dissociation of adsorbed BH2Br into adsorbed BHBr and H on Mo(111) by rev-vdW-DF2 (remark: this method missed its lab check; only an estimate, as no saddle converged; a reactant or product has no intact minimum) -> ETS relative to the gas-phase reactant -2.40 eV
reaction Co(tmeda)Cl2* → Co(CH3N(CH3)CH2CHN(CH3)CH3)Cl2* + H* on Al/Co-terminated CoAl(110), tmeda: tetramethylethylenediamine by RPBE//rev-vdW-DF2 -> ETS relative to the gas-phase reactant 2.21 eV
scission of surface-bound Ru(CO)5 into surface-bound Ru(CO)4 and CO on Ru(0001) predosed with H to 10.1 atoms/nm², surface cell area 1.59 nm² by rev-vdW-DF2 (remark: this method missed its lab check on clean surfaces' barriers; the search may have missed a lower arrangement of the layer) -> ETS relative to the gas-phase reactant -3.74 eV, transition-state destabilization relative to the clean surface, both energies referenced to the gas (positive = less stable) 0.77 eV
reaction SiHF3* → SiHF2* + F* on Ru/Si-terminated CsCl-type RuSi(110) by RPBE//rev-vdW-DF2 (remark: the barrier may be too low, as DFT didn't follow the whole path; it probably has a faster way to split; DFT didn't follow the whole path) -> ETS relative to the gas-phase reactant 1.46 eV
HI* dissociation into H* and I* on O-precovered, Si-terminated tetragonal MoSi2(112) (14.5 O/nm²), surface cell area 1.24 nm² by optB88-vdW//rev-vdW-DF2 (remark: the same calculation in rev-vdW-DF2 missed its lab check on clean surfaces' barriers; the layer has a lower arrangement that the search missed; the surface itself rearranges; may include a further rebuilding of the surface; any barrier to entering the layer is left out) -> ETS relative to the gas-phase reactant -0.66 eV
SiBr2Cl2(ads) → SiBr2Cl(ads) + Cl(ads) on Si-terminated Mo5Si3(110) by RPBE//rev-vdW-DF2 -> ETS relative to the gas-phase reactant 1.02 eV
acetylacetonate ligand transfer to the Al/Sc-terminated Al3Sc(111) surface (Al(C2H5)2(acac)* → Al(C2H5)2* + acac*), acac: acetylacetonate by RPBE//rev-vdW-DF2 (remark: DFT didn't follow the whole path) -> ETS relative to the gas-phase reactant 1.20 eV
the reaction Si3H8* → SiH3SiH2* + SiH3* on Si-terminated C49-TiSi2(021) (axes a < c < b) by RPBE//rev-vdW-DF2 (remark: further bonds break past the saddle) -> ETS relative to the gas-phase reactant 0.43 eV
dissociation of adsorbed SiH2Cl2 into adsorbed SiH2Cl and Cl on Co(0001) by r2SCAN+rVV10//rev-vdW-DF2 (remark: the same calculation in rev-vdW-DF2 missed its lab check; it probably has a faster way to split; only an estimate, as no saddle converged; a reactant or product has no intact minimum) -> ETS relative to the gas-phase reactant -0.32 eV
decomposition of *HCOOH to *HCO and *OH on CH2CHCH2-modified Rh(111) (CH2CHCH2 coverage 3.0 nm⁻²), surface cell area 1.01 nm² by rev-vdW-DF2 (remark: this method missed its lab check on clean surfaces' barriers; any barrier to entering the layer is left out) -> ETS relative to the gas-phase reactant -0.29 eV
the reaction Al(acac)Cl2* → Al(acac)Cl* + Cl* on Al-terminated θ-CuAl2(001), acac: acetylacetonate by RPBE//rev-vdW-DF2 -> ETS relative to the gas-phase reactant -0.17 eV
reaction Ir(EtCp)(chd)* → Ir(cyclo[CH2CHCHCHCHCH])(EtCp)* + H* on Ir(111) precovered with 7.4 O per nm², 1.61 nm² cell, chd: 1,3-cyclohexadiene by optB88-vdW//rev-vdW-DF2 (remark: the same calculation in rev-vdW-DF2 missed its lab check on clean surfaces' barriers; any barrier to entering the layer is left out) -> ETS relative to the gas-phase reactant -0.88 eV
reaction Co(iPr-amd)2* → Co(CH3CH(CH3)NC(CH2)NCH(CH3)CH3)(iPr-amd)* + H* on Si-terminated CoSi2(111) precovered with 5.4 Cl per nm², 1.49 nm² cell, iPr-amd: N,N'-diisopropylacetamidinate by r2SCAN+rVV10//rev-vdW-DF2 (remark: the same calculation in rev-vdW-DF2 missed its lab check on clean surfaces' barriers; may be bound too weakly, as this method favours another spin) -> ETS relative to the gas-phase reactant -0.06 eV
elementary step SiCl3OC(CH3)(CHC(CH3)(O))* → acac* + SiCl3* over the Ni/Si-terminated NiSi(111) slab, acac: acetylacetonate by RPBE//rev-vdW-DF2 (remark: only an estimate, as no saddle converged) -> ETS relative to the gas-phase reactant 1.04 eV
the reaction SiH2I2* → SiH2I* + I* on Co/Si-terminated CoSi(100) by RPBE//rev-vdW-DF2 (remark: it probably has a faster way to split) -> ETS relative to the gas-phase reactant -1.10 eV
scission of surface-bound SiH(CH3)3 into surface-bound SiH(CH3)2 and CH3 on W(110) by optB88-vdW//rev-vdW-DF2 (remark: the same calculation in rev-vdW-DF2 missed its lab check; the path may rise further; it probably has a faster way to split; only an estimate, as no saddle converged; a reactant or product has no intact minimum) -> ETS relative to the gas-phase reactant -0.97 eV
scission of surface-bound Al(CH3)2Cl into surface-bound Al(CH3)Cl and CH3 on Ni(111) by rev-vdW-DF2 (remark: this method missed its lab check; it probably has a faster way to split; the top lies below the separated reactants or products) -> ETS relative to the gas-phase reactant -1.56 eV
H transfer from adsorbed cyclo[C(CH2CH3)CH2CH2CH2CH] to the Si-terminated IrSi(011) surface (indexed with b < a < c) to form adsorbed cyclo[C(CH2CH3)CH2CH2CHCH] by RPBE//rev-vdW-DF2 -> ETS relative to the gas-phase reactant 0.93 eV
SiH3OC(CH3)(CHC(CH3)(O))(ads) → SiH2OC(CH3)(CHC(CH3)(O))(ads) + H(ads) on Pt(111) by RPBE//rev-vdW-DF2 (remark: it probably has a faster way to split; the saddle is mainly another motion than the bond's breaking) -> ETS relative to the gas-phase reactant 0.75 eV
SiBr3Cl(ads) → SiBr2Cl(ads) + Br(ads) on Si-terminated tetragonal WSi2(112) by RPBE//rev-vdW-DF2 -> ETS relative to the gas-phase reactant 0.84 eV
the reaction C2H4* → CH2CH* + H* on N/Ti-terminated TiN(100) by RPBE//rev-vdW-DF2 -> ETS relative to the gas-phase reactant 1.54 eV
splitting of SiBr3CH3* into SiBr3* and CH3* on the TaSi2(10-12) surface with silicon as the outermost layer by RPBE//rev-vdW-DF2 (remark: only an estimate, as no saddle converged; further bonds break past the saddle) -> ETS relative to the gas-phase reactant 2.38 eV
splitting of SiI3N(CH3)2* into N(CH3)2* and SiI3* on the Mo3Si(110) surface with silicon as the outermost layer by rev-vdW-DF2 (remark: this method missed its lab check) -> ETS relative to the gas-phase reactant -1.23 eV